HSE06 hybrid DFT gives Cu2ZnSiS2Se2 [Fmm2] a frequency of the lowest Γ-point optical mode (negative values denote imaginary frequencies) of 72.13 1/cm.
HSE12s gives Zr2Se [P-3m1] (keeping the Zr2S lattice) a frequency of the lowest Γ-point optical mode (negative values denote imaginary frequencies) of 157.4 1/cm.
PET-OMat-S (machine-learned potential) gives PbSi3CGe3 [R3m] a frequency of the lowest Γ-point optical mode (negative values denote imaginary frequencies) of 49.49 1/cm.
MACE-MPA-0 (machine-learned potential) gives PtIr2Cu3 [P-6m2] (+1.5% biaxial strain parallel to (0001)) a frequency of the lowest Γ-point optical mode (negative values denote imaginary frequencies) of 43.88 1/cm.
PET-MAD-S 1.6 (machine-learned potential) gives BeHgSn2As4 [I-42m] a frequency of the lowest Γ-point optical mode (negative values denote imaginary frequencies) of 49.28 1/cm.
PET-OMat-S (machine-learned potential) gives Heusler YAu2In a frequency of the lowest Γ-point optical mode (negative values denote imaginary frequencies) of 62.53 1/cm.
DFT (PBEsol) gives IrGe [P6_3/mmc] a frequency of the lowest Γ-point optical mode (negative values denote imaginary frequencies) of 78.85 1/cm.
r2SCAN meta-GGA gives Bi2In2S5O [P1] (-2.25% biaxial strain in the (010) plane, other dimensions held) a frequency of the lowest Γ-point optical mode (negative values denote imaginary frequencies) of 43.26 1/cm, an orientationally averaged electronic relative permittivity ε_r,∞ of 9.065 and a direction-averaged n(0) of 3.011.
HSE06 hybrid DFT predicts that ZrMnCoGe [F-43m] (+1.5% biaxial strain in the (001) plane) has a frequency of the lowest Γ-point optical mode (negative values denote imaginary frequencies) of 187.0 1/cm.
PET-OMat-S (machine-learned potential) gives GdGa3O6 [R3] (+2.4% [0001] uniaxial strain) a frequency of the lowest Γ-point optical mode (negative values denote imaginary frequencies) of 119.4 1/cm.
PET-MAD-S 1.6 (machine-learned potential) gives Ge5SnN8 [R-3m] a frequency of the lowest Γ-point optical mode (negative values denote imaginary frequencies) of 126.9 1/cm, an orientation-averaged phonon thermal conductivity at 300 K of 30.30 W/m·K, a κ_ph(300 K) perpendicular to the c axis of 27.94 W/m·K, a phonon thermal conductivity along the c-axis at 300 K of 35.03 W/m·K and an average lattice thermal conductivity of the isotopically pure crystal at 300 K of 32.55 W/m·K.
DFT (PBEsol) predicts that PbSn3Se4 [Cmmm] has a frequency of the lowest Γ-point optical mode (negative values denote imaginary frequencies) of 23.91 1/cm.
DFT (PBEsol) gives YLu3Sb2Se2 [Cm] (on the lattice of YLu3Sb2Te2) a frequency of the lowest Γ-point optical mode (negative values denote imaginary frequencies) of 53.07 1/cm.
DFT (PBEsol) predicts that BaInAlTe4 [P4/nbm] has a frequency of the lowest Γ-point optical mode (negative values denote imaginary frequencies) of 27.84 1/cm.
DFT (PBEsol) gives Ni3Si [Pm-3m] (+2% uniaxial strain along [110], other dimensions held) a frequency of the lowest Γ-point optical mode (negative values denote imaginary frequencies) of 193.6 1/cm.
r2SCAN meta-GGA gives Ga2PSb [R3m] (+1.2% biaxial strain parallel to (0001)) a frequency of the lowest Γ-point optical mode (negative values denote imaginary frequencies) of 42.29 1/cm.
optPBE-vdW predicts that Ra3BaO4 [Cmmm] has a frequency of the lowest Γ-point optical mode (negative values denote imaginary frequencies) of 42.99 1/cm.
PET-OMAD-S (machine-learned potential) gives Zn2Sn2S3Se [R3m] a frequency of the lowest Γ-point optical mode (negative values denote imaginary frequencies) of -48.34 1/cm.
DFT (PBEsol) gives Mg3La3Zn2Al [P-62m] a frequency of the lowest Γ-point optical mode (negative values denote imaginary frequencies) of 69.28 1/cm, a phonon-limited in-plane resistivity ρ_ab at 300 K of 171.9 micro-ohm cm, a ρ_ph(300 K) along c of 84.74 micro-ohm cm, a λ of 0.672 and a 300 K electron mean free path of 2.644 nm.
HSE03 gives PtSb2 [Fm-3m] a frequency of the lowest Γ-point optical mode (negative values denote imaginary frequencies) of 108.4 1/cm.
MACE-MPA-0 (machine-learned potential) gives TiPtCu [P4/nmm] a frequency of the lowest Γ-point optical mode (negative values denote imaginary frequencies) of 86.32 1/cm.
GFN1-xTB (tight binding) predicts that In4N3P [Pm] has a frequency of the lowest Γ-point optical mode (negative values denote imaginary frequencies) of 45.29 1/cm.
DFT (PBEsol) predicts that TaRuAgCu [Pmmm] has a frequency of the lowest Γ-point optical mode (negative values denote imaginary frequencies) of 108.0 1/cm.
r2SCAN meta-GGA predicts that TiHfC2 [R-3m] has a frequency of the lowest Γ-point optical mode (negative values denote imaginary frequencies) of 194.3 1/cm, a phonon-limited in-plane resistivity ρ_ab at 300 K of 14.37 micro-ohm cm, a ρ_ph(300 K) along c of 13.11 micro-ohm cm, a λ of 0.216 and a 300 K electron mean free path of 20.46 nm.
r²SCAN+D3(BJ) gives TeAsCl [P63mc] a frequency of the lowest Γ-point optical mode (negative values denote imaginary frequencies) of 24.56 1/cm.
HSE06 hybrid DFT gives Co3V2O8 [P-1] a frequency of the lowest Γ-point optical mode (negative values denote imaginary frequencies) of 72.16 1/cm.
r2SCAN meta-GGA predicts that orthorhombic perovskite MgGeO3 has a frequency of the lowest Γ-point optical mode (negative values denote imaginary frequencies) of -33.46 1/cm, an orientationally averaged electronic relative permittivity ε_r,∞ of 3.714 and a direction-averaged n(0) of 1.927. When MgGeO3 (phase not stated) is measured, the refractive index is 1.755 (at 589 nm, middle principal value).
DFT (PBEsol) gives Ti3Mo3PtAl [R3] a frequency of the lowest Γ-point optical mode (negative values denote imaginary frequencies) of 118.7 1/cm, a phonon-limited in-plane resistivity ρ_ab at 300 K of 140.4 micro-ohm cm, a ρ_ph(300 K) along c of 119.8 micro-ohm cm, a λ of 0.551 and a 300 K electron mean free path of 1.728 nm.
DFT-LDA gives Mg3Zr2 [R-3m] (+3% biaxial strain in the (0001) plane) a frequency of the lowest Γ-point optical mode (negative values denote imaginary frequencies) of 68.02 1/cm.
HSE06 hybrid DFT gives RuAuF6 [R-3] (remark: not the ground state) a frequency of the lowest Γ-point optical mode (negative values denote imaginary frequencies) of 44.11 1/cm.
rev-vdW-DF2 gives kawazulite (Bi2Te2Se) (sheared by +5.4% between the [11-20] and [1-100] axes) a frequency of the lowest Γ-point optical mode (negative values denote imaginary frequencies) of 36.12 1/cm.
r2SCAN meta-GGA gives SrCu4As2 [R-3m] a frequency of the lowest Γ-point optical mode (negative values denote imaginary frequencies) of 59.22 1/cm.